According to r²SCAN, Ho₃Ga₅O₁₂ garnet (T = 300 K) has a frequency below which heat is carried in 100 nm grains (50%) of 56 cm-1 and a frequency below which heat is carried in 100 nm grains (90%) of 172 cm-1.